Calculated properties

We ran r2SCAN on WSi [P2₁3] and found that its volume is 14 Å³ per atom.
We ran learned potential, on a structure that it relaxed and DFT didn't on a (001) slab of perovskite SmTiO₃ and found that its adsorption energy of N by a learned potential, on a structure that it relaxed and DFT didn't is -1.34 eV.
We ran r2SCAN on CaRh4As2 [P42/mnm] and found that its formation energy is -0.7 eV per atom.
We ran HSE06+D3 on a neutral Se vacancy in MoSe2 [R3m] and found that its change of the net moment by a vacancy is 0.00 μB.
When CaCdGe2N4 [Pc] is calculated with r²SCAN+rVV10, the bulk modulus is 147 GPa.
We ran r2SCAN on MgScHfN3 [P3112] and found that its volume is 11 Å³ per atom.
When TiBeSi [Pnma] is calculated with r2SCAN, the adsorption energy of Cl less that of OH by r2SCAN is 0.03 eV.
We ran RPBE on the (100) surface of FeCoAlB [F-43m] (slab: large) and found that its adsorption energy of COOH by RPBE is -1.59 eV, its adsorption energy of HCOO by RPBE is -1.91 eV and its adsorption energy of COOH less that of HCOO by RPBE is 0.32 eV.